Computed values

crystal; symmetry; theory; heat of formation [eV/atom]
NbTaC; P3m1; PBEsol; -0.61
GaBNAs; P-6m2; PET-MAD-S 1.6+D3(BJ) (machine-learned potential); 0.04